Computed values

* β-Si3N4(0001) with 6.0 NH2 and 6.0 NH per nm², etch step (*N)2(*NH)SiH + HF(g) + H2O(g) → (*N)2SiHF···*NH2 + H2O(g) (HF adding across the Si-N back bond (to *NH), with H2O as the proton's relay), 1.50 nm² cell: r2SCAN+rVV10 (remark: not checked against measurements) energy of co-adsorption of both molecules prior to reaction (exothermic negative) -1.44 eV
* hydroxylated α-quartz SiO2(0001) (9.7 geminal silanols/nm²), etch step (*O)2SiCl2 + HCl(g) + H2O(g) → (*O)SiCl3 + *OH + H2O(g) (HCl breaking the Si-O back bond, with H2O as the proton's relay), 1.44 nm² slab model: HSE06-D3(BJ)//r2SCAN+rVV10 with a ωB97M-V cluster correction (remark: not checked against measurements; a proton is already shared or passed in the adsorbed state) energy of co-adsorption of both molecules prior to reaction (exothermic negative) -0.83 eV